DFT results

Compound; System; Method; Remark; Result
amorphous Al₂O₃ with adsorbed O-Co(CO)₂* (OH density 7.2 per nm²) from the reaction of CpCo(CO)2 with O-H* that releases cyclopentadiene; reaction Co(CO)2* + H2 → Co(CO)(H2)* + CO (with the co-reactant's H-H bond parted), 1.11 nm² cell, gas at 10 Pa; transition-state theory on r2SCAN+rVV10; "not checked against measurements; a higher saddle may lie on the way; one patch of a glass that a learned potential made; the products lie above the transition state; the saddle covers only an earlier part of the step; the slab has a lower form"; log10 of the prefactor of the reaction from the adsorbed state in s⁻¹ at 250 °C 10.8
hydroxylated m-ZrO₂(-111) with 4.5 bridging OH/nm²; "reaction O-H* + MoO2Cl2 → O-MoO2Cl* + HCl at a full inhibitor layer of (dimethylamino)trimethylsilane (bound by SiMe3(NMe2) + H* → SiC3H9* + C2H7N; 3.0 per nm²), 1.33 nm² cell, gas at 10 Pa"; transition-state theory on r2SCAN+rVV10; "not checked against measurements; from a constrained structure, not a true saddle; the top may be a constrained point on the way into the layer; with estimated vibrations"; "log10 of the prefactor of the reaction from the adsorbed state in s⁻¹ at 400 °C 10.9; log10 of the rate constant from the adsorbed state in s⁻¹ at 400 °C 2.6"
bare W(110); "reaction AlMe2(OiPr) → AlMe(OiPr)* + Me* (AlMe2(OiPr) = isopropoxodimethylaluminium) at a full inhibitor layer of butanethiol (bound by BuSH → C4H9S* + ½ H2; 6.1 per nm²), 1.48 nm² cell, gas at 10 Pa"; transition-state theory on r2SCAN+rVV10; "not checked against measurements; a higher saddle may lie on the way; from a constrained structure, not a true saddle; the inhibitors move aside, over an unknown barrier; with estimated vibrations"; "log10 of the prefactor of the reaction from the adsorbed state in s⁻¹ at 250 °C 10.7; log10 of the rate constant from the adsorbed state in s⁻¹ at 250 °C -17.3"
OH-terminated amorphous SiO₂ (4.1 OH nm⁻²); "reaction O-[C3H9Si]* + NiCp2 → O-Ni(C5H5)* + [C3H9Si]C5H5 (NiCp2 = bis(cyclopentadienyl)nickel) at a full inhibitor layer of (dimethylamino)trimethylsilane (bound by SiMe3(NMe2) + H* → SiC3H9* + C2H7N; 2.8 per nm²), less one molecule per cell,, 1.45 nm² cell, gas at 10 Pa"; transition-state theory on r2SCAN+rVV10; "not checked against measurements; a higher saddle may lie on the way; an unconfirmed saddle; one patch of a glass that a learned potential made; the slab has a lower form; with estimated vibrations"; "log10 of the prefactor of the reaction from the adsorbed state in s⁻¹ at 250 °C 11.7; log10 of the rate constant from the adsorbed state in s⁻¹ at 250 °C -20.4"
clean CoSi₂(111) terminated by a Si-Co-Si trilayer; "reaction Hf(NMe2)4 → C8H23HfN4* + H* (by C-H scission; Hf(NMe2)4 = tetrakis(dimethylamido)hafnium) at a full inhibitor layer of aniline (bound by aniline → C6H6N* + H*; 3.6 per nm²), 1.10 nm² cell, gas at 10 Pa"; transition-state theory on r2SCAN+rVV10; "not checked against measurements; from a constrained structure, not a true saddle; with estimated vibrations"; "log10 of the prefactor of the reaction from the adsorbed state in s⁻¹ at 250 °C 6.5; log10 of the rate constant from the adsorbed state in s⁻¹ at 250 °C -29.5"
bare Cu(111) surface; "reaction HfCp2Me2 → Hf(C5H5)2Me* + Me* (HfCp2Me2 = bis(cyclopentadienyl)dimethylhafnium) at a full inhibitor layer of butanethiol (bound by BuSH → C4H9S* + ½ H2; 6.1 per nm²), less one molecule per cell,, 1.48 nm² cell, gas at 10 Pa"; transition-state theory on r2SCAN+rVV10; "not checked against measurements; from a constrained structure, not a true saddle; with estimated vibrations"; "log10 of the prefactor of the reaction from the adsorbed state in s⁻¹ at 250 °C 12.0; log10 of the rate constant from the adsorbed state in s⁻¹ at 250 °C -24.4"
bare Ru(0001); "reaction [C7H18NSi]* + Ru(EtCp)2 → EtCp* + [C7H18NSi]Ru(EtCp)* (Ru(EtCp)2 = bis(ethylcyclopentadienyl)ruthenium) at a full inhibitor layer of (diethylamino)trimethylsilane (bound by SiMe3(NEt2) → SiC7H18N* + ½ H2; 1.9 per nm²), 1.57 nm² cell, gas at 10 Pa"; transition-state theory on r2SCAN+rVV10; "not checked against measurements; from a constrained structure, not a true saddle; with estimated vibrations"; "log10 of the prefactor of the reaction from the adsorbed state in s⁻¹ at 250 °C 12.8; log10 of the rate constant from the adsorbed state in s⁻¹ at 250 °C -32.7"
Si₀.₅Ge₀.₅(100) with Si–Ge dimers each carrying OH on the Si and H on the Ge, the OH alternating sides along the row; reaction Ge-H* + MoO2Cl2 → Ge-MoO2Cl* + HCl, 1.22 nm² cell, gas at 10 Pa; transition-state theory on r2SCAN+rVV10; "this method missed its lab check on sticking probabilities; a lower path may exist; a lower, reacted state exists; one random arrangement of the alloy; with estimated vibrations"; "log10 of the prefactor of the reaction from the adsorbed state in s⁻¹ at 250 °C 12.7; log10 of the rate constant from the adsorbed state in s⁻¹ at 250 °C 2.9"
OH-terminated amorphous HfO₂ (6.7 OH nm⁻²); "reaction [C5HF6O2]* + HfCl4 → Cl* + [C5HF6O2]HfCl3* at a full inhibitor layer of hexafluoroacetylacetone (enol) (bound by Hhfac + OH* → C5HO2F6* + H2O; 2.5 per nm²), less one molecule per cell,, 1.19 nm² cell, gas at 10 Pa"; transition-state theory on r2SCAN+rVV10; "not checked against measurements; a lower path may exist; from a constrained structure, not a true saddle; one patch of a glass that a learned potential made; the reference layer relaxed to a lower form; the top may be a constrained point on the way into the layer; the top of the way in, as none of the reaction's own was located; with estimated vibrations"; "log10 of the prefactor of the reaction from the adsorbed state in s⁻¹ at 250 °C 13.1; log10 of the rate constant from the adsorbed state in s⁻¹ at 250 °C 3.0"
hydroxylated hexagonal La2O3(0001), with 10.0 OH per nm²; "reaction O-H* + Hf(NMe2)4 → O-Hf(NMe2)3* + HNMe2 (Hf(NMe2)4 = tetrakis(dimethylamido)hafnium) at a full inhibitor layer of butanethiol (bound by BuSH + OH* → C4H9S* + H2O; 5.8 per nm²), less one molecule per cell,, 1.20 nm² cell, gas at 10 Pa"; transition-state theory on r2SCAN+rVV10; "not checked against measurements; from a constrained structure, not a true saddle; the slab has a lower form; the surface has many forms, and lower ones may exist; with estimated vibrations"; "log10 of the prefactor of the reaction from the adsorbed state in s⁻¹ at 250 °C 7.2; log10 of the rate constant from the adsorbed state in s⁻¹ at 250 °C -39.7"
clean TiN(100); "reaction RuO4 → RuO3* + O* at a full inhibitor layer of 1-hexyne (bound by BuCCH → C6H9* + ½ H2; 5.6 per nm²), 1.78 nm² cell, gas at 10 Pa"; transition-state theory on r2SCAN+rVV10; "not checked against measurements; a surface atom is drawn up, over an unknown barrier; from a constrained structure, not a true saddle; its electronic state is in doubt; the adsorbed precursor is ionized, so this holds only at about one per cell; the inhibitors move aside, over an unknown barrier; the top may be a constrained point on the way into the layer; the top of the way in, as none of the reaction's own was located; with estimated vibrations"; "log10 of the prefactor of the reaction from the adsorbed state in s⁻¹ at 250 °C 12.1; log10 of the rate constant from the adsorbed state in s⁻¹ at 250 °C 10.2"
Co native oxide surface model: wurtzite CoO(0001), 5.7 OH/nm², all bridging; "reaction O-H* + Ru(EtCp)2 → O-Ru(EtCp)* + EtCpH (Ru(EtCp)2 = bis(ethylcyclopentadienyl)ruthenium) at a full inhibitor layer of butylphosphonic acid (bound by BuPO3H2 → PC4H10O3* + H*; 2.8 per nm²), 1.40 nm² cell, gas at 10 Pa"; transition-state theory on r2SCAN+rVV10; "not checked against measurements; an unconfirmed saddle; with estimated vibrations"; "log10 of the prefactor of the reaction from the adsorbed state in s⁻¹ at 250 °C 13.3; log10 of the rate constant from the adsorbed state in s⁻¹ at 250 °C -26.8"